Calculated properties

ZrSSe/WSSe vdW heterojunction by r2SCAN+rVV10 with HSE06 band edges (remark: this method failed a lab check: barrier for holes) => barrier height for holes going from WSSe to ZrSSe 1.047 eV